Relaxed structures from a DFT study of Ga on Si's site near the interface of SiO2 on the polar faces of Al0.25Ga0.75N

They can include metastable forms and reference structures, such as a clean host or a free molecule. Learned potentials proposed many of the starting structures, and made any amorphous part.

A periodic cell (Al40Ga119H12N150O146Si65, charge -1), relaxed in HSE06:
532
Lattice="11.0371 11.4701 0 -11.9201 11.4701 0 0.8757 -0.6175 24.9292" pbc="T T T"
N -2.991 7.182 0.499
N 2.294 8.837 0.451
N -3.432 18.647 0.48
N 1.855 20.306 0.453
N -6.866 11.062 0.597
N 4.614 11.062 0.592
N -2.084 4.157 0.692
N 3.287 5.716 0.725
N 0.153 6.444 0.712
N -6.061 7.93 0.695
N 5.413 7.93 0.692
N -2.524 15.63 0.688
N 5.793 16.361 0.748
N 2.849 17.184 0.721
N -0.284 17.914 0.709
N -0.73 9.563 0.846
N -3.705 10.315 0.848
N 7.775 10.319 0.847
N -5.687 16.363 0.752
N -1.172 21.033 0.845
N -1.115 1.132 0.936
N 1.026 3.393 0.857
N -10.047 11.887 0.878
N 1.434 11.886 0.87
N -1.557 12.607 0.935
N -4.704 13.375 0.875
N 6.774 13.373 0.873
N 0.586 14.862 0.852
N -7.794 14.166 0.964
N 3.685 14.161 0.954
Ga -1.19 7.712 1.24
Ga -7.39 9.298 1.223
Ga 4.085 9.299 1.22
Ga -1.632 19.181 1.23
Ga -0.332 4.698 1.347
Ga -3.457 5.408 1.256
Ga 1.913 7.031 1.273
Ga -4.266 8.51 1.317
Ga 7.212 8.508 1.304
Al -10.432 10.066 1.28
Al 1.046 10.065 1.28
Ga -8.183 12.319 1.323
Ga 3.295 12.317 1.319
Ga -0.772 16.168 1.341
Ga -3.898 16.879 1.253
Ga 1.476 18.501 1.27
Ga -2.476 2.393 1.41
Ga 2.779 3.973 1.434
Al 5.01 6.171 1.382
Al -2.001 10.855 1.433
Al 9.478 10.853 1.436
Ga -5.135 11.554 1.353
Ga 6.342 11.554 1.351
Ga -2.918 13.865 1.411
Ga 2.34 15.441 1.426
Al 4.572 17.641 1.378
Al 0.584 1.656 1.465
Al 0.143 13.124 1.461
Ga -6.019 14.64 1.508
Ga 5.459 14.64 1.503
N -3.451 5.451 3.242
N -1.211 7.72 3.214
N 7.149 8.482 3.249
N -7.379 9.227 3.218
N 4.098 9.226 3.218
N 1.095 9.982 3.197
N -3.895 16.919 3.238
N -1.655 19.189 3.205
N 0.653 21.453 3.196
N 0.619 1.648 3.325
N -0.316 4.692 3.289
N 4.996 6.216 3.28
N 1.965 7.01 3.258
N -4.326 8.484 3.259
N -2.043 10.795 3.305
N 9.434 10.794 3.305
N -5.154 11.56 3.3
N 6.322 11.559 3.298
N -8.201 12.326 3.288
N 3.277 12.325 3.287
N 0.177 13.114 3.321
N -2.957 13.877 3.349
N 8.523 13.879 3.349
N -0.759 16.16 3.282
N 4.558 17.687 3.276
N 1.524 18.482 3.25
N 2.8 3.999 3.363
N -6.019 14.677 3.414
N 5.459 14.677 3.412
N 2.359 15.468 3.357
Ga -2.094 4.212 3.928
Al 3.254 5.746 3.919
Ga 0.157 6.482 3.881
Ga -2.972 7.222 3.897
Al -6.062 7.987 3.864
Al 5.414 7.986 3.863
Al 2.375 8.756 3.881
Ga -0.706 9.501 3.858
Ga -3.828 10.276 3.914
Ga 7.649 10.272 3.906
Ga -6.913 11.022 3.919
Ga 4.564 11.019 3.915
Ga -9.977 11.799 3.876
Ga 1.5 11.796 3.874
Ga -1.607 12.594 3.925
Ga 9.873 12.596 3.921
Ga 3.672 14.127 3.946
Ga 0.581 14.908 3.944
Ga -2.537 15.68 3.923
Al -5.609 16.444 3.925
Al 5.872 16.447 3.922
Al 2.814 17.219 3.906
Ga -0.284 17.951 3.868
Ga -3.417 18.691 3.887
Al 1.935 20.228 3.876
Ga -1.147 20.97 3.852
Ga 1.026 3.441 3.953
Ga -4.721 13.345 3.972
Ga 6.76 13.344 3.966
Ga -7.806 14.127 3.951
N 3.225 5.746 5.82
N -2.961 7.246 5.845
N -6.07 8.023 5.769
N 5.405 8.023 5.771
N 2.395 8.732 5.803
N -0.714 9.509 5.802
N -9.99 11.81 5.817
N 1.487 11.807 5.817
N -5.605 16.438 5.816
N 5.878 16.444 5.815
N 2.785 17.224 5.804
N -0.263 17.919 5.837
N -3.41 18.713 5.833
N 1.953 20.205 5.795
N -1.159 20.98 5.796
N 0.993 3.448 5.881
N -2.043 4.217 5.871
N 0.178 6.45 5.851
N -3.865 10.31 5.865
N 7.609 10.307 5.857
N -6.89 11.008 5.877
N 4.586 11.006 5.877
N -1.614 12.583 5.856
N 9.865 12.586 5.851
N -4.742 13.312 5.902
N 6.74 13.31 5.897
N -7.814 14.119 5.881
N 3.664 14.12 5.882
N 0.547 14.915 5.871
N -2.486 15.684 5.864
Al 1.921 6.975 6.425
Al 4.132 9.249 6.441
Al -7.345 9.251 6.437
Ga 1.046 10.024 6.444
Ga -2.057 10.779 6.44
Ga 9.416 10.784 6.424
Al -0.746 16.165 6.447
Al 1.479 18.45 6.411
Ga -1.629 19.206 6.439
Ga 0.605 21.497 6.435
Ga 0.605 1.625 6.458
Ga 2.782 3.945 6.483
Al -0.3 4.696 6.459
Ga -3.406 5.466 6.519
Ga 5.005 6.243 6.503
Ga -1.182 7.742 6.462
Ga -4.312 8.508 6.49
Ga 7.165 8.504 6.486
Al -5.165 11.559 6.482
Al 6.313 11.557 6.47
Ga -8.227 12.317 6.484
Ga 3.247 12.312 6.47
Ga 0.162 13.093 6.459
Ga -2.953 13.869 6.456
Ga 8.531 13.871 6.452
Ga -6.041 14.655 6.508
Ga 5.447 14.659 6.486
Ga 2.332 15.431 6.454
Ga -3.851 16.93 6.51
Ga 4.561 17.718 6.5
N -0.301 4.664 8.341
N 1.924 6.951 8.324
N -7.312 9.217 8.336
N -0.745 16.135 8.328
N 1.48 18.425 8.309
N 0.628 1.583 8.39
N 2.819 3.893 8.423
N -1.207 7.766 8.406
N -4.351 8.48 8.445
N 7.124 8.479 8.446
N 4.166 9.226 8.351
N 1.056 10.08 8.402
N -2.048 10.763 8.37
N 9.413 10.774 8.354
N -5.171 11.579 8.367
N 6.305 11.578 8.361
N -8.26 12.356 8.425
N 3.22 12.355 8.425
N 0.195 13.048 8.396
N -2.957 13.859 8.37
N 8.523 13.861 8.367
N 5.415 14.698 8.437
N 2.365 15.391 8.388
N -1.66 19.225 8.377
N 0.603 21.55 8.393
N -3.451 5.445 8.469
N 5.057 6.243 8.489
N -6.072 14.698 8.457
N -3.892 16.909 8.453
N 4.61 17.712 8.489
Ga 0.112 6.457 8.946
Ga 2.371 8.751 8.913
Al 3.669 14.149 8.936
Ga -0.329 17.931 8.928
Ga 1.936 20.223 8.895
Ga 1.028 3.383 9.047
Ga -2.07 4.167 9.024
Ga 3.277 5.67 9.034
Ga -3.834 10.285 8.989
Ga 7.64 10.282 8.984
Ga -6.935 11.028 9.018
Ga 4.554 11.033 9
Al -9.985 11.84 8.999
Al 1.493 11.828 9.008
Ga -1.629 12.571 8.955
Ga 9.855 12.574 8.953
Ga -4.73 13.382 9.037
Ga 6.757 13.376 9.013
Al -7.795 14.12 9.035
Ga 0.584 14.86 9.022
Ga -2.515 15.637 9.017
Ga 2.825 17.159 9.036
Ga -1.184 20.996 9.014
Ga -2.975 7.245 9.105
Al -6.061 8.009 9.14
Al 5.414 8.004 9.138
Ga -0.714 9.536 9.073
Al -5.599 16.419 9.149
Al 5.87 16.423 9.136
Ga -3.419 18.698 9.091
N 2.349 8.678 10.85
N -1.631 12.587 10.849
N 3.645 14.184 10.779
N -0.295 17.957 10.846
N 1.893 20.164 10.836
N -2.055 4.109 10.936
N 0.156 6.478 10.87
N -3.793 10.293 10.897
N 7.667 10.295 10.897
N -10.01 11.828 10.906
N 1.523 11.84 10.941
N 9.833 12.589 10.853
N -7.799 14.123 10.888
N -2.491 15.584 10.928
N 0.988 3.296 10.989
N 3.209 5.707 11.004
N -2.95 7.249 11.043
N -6.965 10.976 10.951
N 4.516 11.019 10.99
N -4.673 13.387 10.97
N 6.805 13.375 10.954
N 0.553 14.777 10.963
N 2.752 17.199 11.025
N -3.394 18.71 11.025
N -1.169 21.029 11.002
N -6.127 8.066 11.107
N 5.333 8.09 11.119
N -0.663 9.58 11.066
N -5.579 16.432 11.086
N 5.864 16.399 11.094
Al 1.882 6.935 11.172
Al 1.418 18.429 11.2
Ga 3.311 12.44 11.388
Ga 0.64 21.508 11.357
Al 0.529 1.522 11.537
Ga -0.281 4.662 11.54
Ga -2.063 10.839 11.533
Ga 9.402 10.838 11.506
Ga -5.171 11.576 11.467
Ga 6.333 11.584 11.518
Al 0.097 13.006 11.508
Al -2.909 13.84 11.531
Al 8.565 13.837 11.537
Ga -0.724 16.137 11.514
Al 3.931 9.333 11.635
Ga 1.161 10.046 11.568
Ga -8.219 12.351 11.578
Ga 5.384 14.551 11.585
Ga 2.77 3.852 11.673
Ga -3.329 5.416 11.664
Ga -1.152 7.738 11.733
Ga 7.209 8.537 11.654
Ga -4.27 8.557 11.683
Al -7.524 9.31 11.68
Ga -6.062 14.597 11.7
Ga 2.302 15.357 11.651
Ga -3.744 16.887 11.699
Ga -1.612 19.201 11.712
Ga 4.979 6.215 11.771
Ga 4.537 17.707 11.793
O 0.188 0.937 13.144
O 2.638 9.79 13.089
O -0.177 12.389 13.115
O 4.759 13.523 13.06
H 2.731 3.882 13.197
O -8.534 9.464 13.174
O -5.028 11.435 13.24
O 8.832 13.597 13.23
O -2.525 13.68 13.21
H 2.398 15.208 13.168
O -0.446 16.608 13.238
H -1.352 19.347 13.219
O -0.152 5.149 13.276
H -0.938 7.858 13.252
O 6.457 11.303 13.276
O -2.831 5.312 13.392
O 7.575 8.874 13.416
O -3.957 8.985 13.442
O -8.088 12.355 13.364
O -3.104 16.828 13.403
O -6.264 14.312 13.478
O 4.965 6.135 13.596
O -2.403 11.101 13.637
O 4.592 17.696 13.623
O 9.054 11.043 13.734
Si -1.584 12.584 13.896
Si 9.829 12.558 13.941
Si 7.499 10.353 14.024
Si -3.991 10.491 13.998
Si -1.449 5.268 14.208
Si -1.715 16.737 14.213
Si -7.234 13.332 14.32
O 3.206 7.741 14.579
Si 2.944 9.321 14.669
Si 4.892 13.739 14.666
Si -8.316 9.212 14.778
Si 4.099 6.415 14.912
O 4.317 10.101 14.939
O 6.006 14.926 14.851
Si 3.797 17.829 15.018
O 2.807 19.093 14.967
O -6.898 9.88 15.089
O -1.402 4.027 15.241
O 2.993 5.274 15.239
O -1.409 6.578 15.203
O 3.423 14.082 15.233
O -8.329 14.177 15.158
O 2.762 16.594 15.18
O -1.594 18.073 15.184
O -1.599 15.523 15.273
O -1.212 12.941 15.418
O -0.859 1.501 15.464
O 6.905 10.363 15.542
O -4.452 10.651 15.544
O -6.44 12.48 15.464
O 5.346 12.473 15.549
O 0.877 14.64 15.47
O 1.087 3.367 15.713
Si 2.65 3.791 15.811
O 1.816 9.562 15.808
Si 5.393 10.896 15.848
Si 2.369 15.161 15.785
O -9.471 9.653 15.852
Si -6.03 10.986 15.875
Si -0.655 14.404 15.935
Si -0.451 2.994 16.009
O -3.697 5.588 15.99
O -3.853 17.151 16.057
Si 6.722 15.545 16.162
O 5.007 6.719 16.264
Si -2.712 18.32 16.295
O -6.305 6.53 16.37
Si -2.52 6.687 16.354
O 8.845 8.444 16.39
O -2.855 8.274 16.615
O -3.747 14.31 16.561
O -0.606 9.692 16.722
O -0.873 21.325 16.671
O 7.72 14.466 16.824
Si -4.285 15.77 16.834
O -5.869 15.931 17.028
Si 0.935 9.413 17.178
Si 0.639 20.969 17.175
Si 9.587 9.561 17.317
O 5.541 15.71 17.264
O 2.997 3.819 17.373
O 4.913 10.583 17.352
O -6.383 10.706 17.42
O 2.485 15.288 17.373
Si -2.034 9.401 17.46
O -0.874 14.425 17.529
O -0.844 3.062 17.593
Si 5.592 5.934 17.564
O 8.657 10.86 17.619
Si 5.197 17.219 17.731
O -1.98 6.2 17.803
O -2.909 10.722 17.828
O -2.307 18.021 17.841
O 1.065 7.955 17.929
O 0.663 19.492 17.911
Ga -2.578 14.124 17.979
Si -2.375 2.986 18.145
O 1.436 10.551 18.24
O -9.948 10.598 18.301
O 6.894 6.591 18.374
O -3.603 15.922 18.432
O -4.532 6.275 18.585
Si 3.192 4.644 18.712
O 4.441 5.685 18.658
Si 2.674 16.106 18.728
O 3.945 17.117 18.738
Si -3.518 17.537 18.802
O -1.987 20.503 18.813
O -1.565 8.879 18.927
Si 4.951 11.038 18.9
O 1.889 5.566 18.953
Si -3.009 5.799 18.988
Si -6.488 11.059 18.978
Si 8.055 11.555 18.98
O 8.463 13.103 18.978
O 1.392 17.069 18.961
O -2.84 4.192 19.134
O 4.069 12.389 19.103
O 6.482 11.412 19.17
Si -3.426 11.46 19.216
O -7.397 12.395 19.161
Si 1.407 7.069 19.271
O -2.916 12.97 19.257
Si 0.933 18.59 19.258
O -5.001 11.411 19.435
O 3.48 3.485 19.791
O -7.039 9.745 19.787
O 4.455 9.765 19.797
Si 1.243 11.116 19.759
Si -10.184 11.159 19.811
O 2.937 14.92 19.787
O 2.135 1.244 20.008
O 2.622 7.835 20.007
O 1.677 12.657 19.962
Si 3.153 13.346 20.058
Si -8.294 13.378 20.094
O 2.122 19.338 20.051
Si 9.992 9.893 20.184
O -0.291 10.898 20.184
O 11.239 10.906 20.232
O -0.373 18.381 20.231
O -2.528 6.522 20.346
O 0.149 6.809 20.284
Si -1.461 9.794 20.268
O 8.688 10.817 20.277
O -3.05 17.93 20.285
O -2.818 10.616 20.467
Si -8.206 9.145 20.738
Si 3.273 9.131 20.715
O 2.138 10.275 20.808
O -9.292 10.335 20.875
Si -1.753 18.605 21.03
Si -1.212 7.093 21.098
O -1.904 20.195 21.283
O -1.232 8.681 21.392
O -7.559 13.417 21.529
O 3.91 13.382 21.484
O -6.158 11.228 22.125
O 5.346 11.229 22.098
O 3.638 8.676 22.239
O -7.829 8.671 22.256
O -1.844 17.941 22.534
O -1.343 6.437 22.609
Si 4.796 12.643 22.589
Si -6.68 12.652 22.618
O 5.361 4.216 23.234
O -5.318 8.639 23.179
O 6.142 8.642 23.176
O 4.92 15.68 23.227
O 0.013 4.259 23.301
O 1.571 7.306 23.252
O -0.451 15.776 23.291
O 2.322 16.18 23.346
O 1.123 18.789 23.255
O -1.282 1.914 23.395
O -2.697 4.097 23.39
O 2.759 4.703 23.351
O -4.068 6.263 23.409
O 7.389 6.264 23.398
O -5.483 13.422 23.398
O -1.712 13.406 23.382
O 5.984 13.42 23.377
O -3.141 15.589 23.392
O 1.54 0.873 23.516
Ga -5.468 10.375 23.541
Ga 6.013 10.382 23.532
O 1.099 12.345 23.515
O 4.668 6.622 23.552
O -2.728 8.335 23.553
O 8.73 8.332 23.566
Si 2.705 8.38 23.553
O 10.331 10.346 23.632
O -1.153 10.361 23.644
O -3.727 10.91 23.598
O 7.758 10.907 23.583
O 4.244 18.088 23.553
Si 2.266 19.854 23.562
Ga 1.194 5.567 23.688
Si -2.512 6.751 23.689
O -9.463 9.866 23.697
O 2.011 9.863 23.686
O 3.674 12.137 23.724
Ga -4.903 15.197 23.737
Ga 6.578 15.191 23.728
Ga 0.762 17.047 23.686
Si -2.973 18.216 23.669
Si -1.269 3.458 23.806
Si -5.32 7.237 23.85
Si 6.142 7.24 23.847
O -7.807 12.154 23.751
Si -1.712 14.946 23.803
Si 3.771 16.554 23.85
Ga -0.203 0.589 23.886
Si 4.205 5.084 23.854
Ga -0.648 12.073 23.885
Si -2.622 9.856 24.011
Si 8.859 9.854 24.009
Si -9.205 11.421 24.05
Si 2.273 11.416 24.041
H 1.929 2.758 24.763
H 0.091 9.042 24.756
H -3.869 12.727 24.781
H 7.615 12.727 24.778
H 1.49 14.222 24.758
H -0.35 20.516 24.756
H -6.824 13.585 24.882
H 4.658 13.577 24.871
